With PBEsol, we obtain for antiperovskite AuCa3N an incompressibility of 60 GPa.
Calculations on Hf6Te3S (space group P4mm) with PBEsol yield an incompressibility of 66 GPa.